Calculated properties

Q: What does HSE06 give for Y2RuZnC in #123 (+1% biaxial strain parallel to (100))?
A: The cell volume per atom is 19.2 Å³ per atom.